Calculated properties

## BaZnO2 (P3121), (10-10) plane strained biaxially by -2.4%
rigid-ion Morse (force field) results
energy difference ΔE with respect to the unstrained lattice: 6.221 meV atom⁻¹
average in-plane stress (tensile positive): -2.414 GPa

## PbLiSeF (P4/nmm)
PET-MAD-S 1.6 (machine-learned potential) results
Voigt–Reuss–Hill shear modulus: 20.06 GPa
modulus of elasticity (Hill average): 52.87 GPa
stiffness matrix element C11: 91.55 GPa
stiffness matrix element C12: 28.03 GPa
stiffness matrix element C13: 33.96 GPa
stiffness matrix element C33: 64.83 GPa

## Ba2Mg4AlSn3 (P-4m2)
PBEsol results
formation energy: -0.45 eV atom⁻¹

## YAg5Al2 (I4/mmm)
PET-OMat-S (machine-learned potential) results
average volume per atom: 18.8 Å³ per atom

## Heusler MnCo2Si (Fm-3m), (001) plane strained biaxially by -1.2%
TM results
near-Fermi-level density of states (DOS, window half-width ≈ 0.2 eV): 0.308 states/eV per atom
⟨vF⟩: 5.046 10⁵ m/s
DOS spin polarization near EF: 100 %
highest spin moment of any atom: 2.954 μ_B
energy difference ΔE with respect to the unstrained lattice: 3.980 meV atom⁻¹
average in-plane stress (tensile positive): -4.231 GPa
measured: unstrained MnCo2Si (L21, Fm-3m): ordered moment 3.6 μB (for Mn)

## Ir3Ni2Cu (P3m1)
PET-OMat-S (machine-learned potential) results
formation energy: 0.08 eV atom⁻¹

## TaZnAl2 (P4/mmm)
HSE12s results
near-Fermi-level density of states (DOS, window half-width ≈ 0.2 eV): 0.371 states/eV per atom
⟨vF⟩: 6.989 10⁵ m/s
Voigt–Reuss–Hill shear modulus: 85.83 GPa
modulus of elasticity (Hill average): 212.7 GPa
energy per atom referenced to the I4/mmm structure: 29.29 meV atom⁻¹
isotropic Poisson ratio (VRH): 0.239

## TiSiO4 (Pmmm)
PBEsol results
remark: doubtful
mean clamped-ion dielectric constant: 5.810
directionally averaged long-wavelength refractive index: 2.410